{"compound": "Ge5SnS5Te", "space_group": "P3m1", "method": "GGA-PBEsol", "density [g/cm³]": 4.804, "mean distance to the nearest neighbour [Å]": 2.565, "lattice constant a [Å]": 3.586, "lattice constant c [Å]": 23.90, "mean distance from the Ge site to its first shell of neighbours [Å]": 2.792}
{"compound": "Au2PtIn3", "space_group": "P4/mmm", "method": "DFT-LDA", "density of states within about 0.2 eV of the Fermi level [states/eV per atom]": 0.325, "shear modulus (Hill average) [GPa]": 20.00, "Young's modulus (Hill average) [GPa]": 57.11, "elastic constant C11 [GPa]": 147.7, "elastic constant C12 [GPa]": 119.7, "elastic constant C13 [GPa]": 122.2}